DFT results

At the r2SCAN+rVV10 level, CsRbGeTe2Se in C2/m shows an electric field gradient Vzz at Cs of 5.11 ×10²¹ V/m², a ηQ(Cs) of 0.52, a size of the Cs NMR quadrupolar coupling CQ of 0.424 MHz, a highest zero-field quadrupole resonance frequency of the Cs nuclei of 0.088 MHz, an electric field gradient Vzz at Rb of 2.40 ×10²¹ V/m² and a ηQ(Rb) of 0.48.